Computed values

When zinc blende MgS (on the r2SCAN structure) is calculated with an optimally tuned hybrid, the computed least direct gap is 5.74 eV.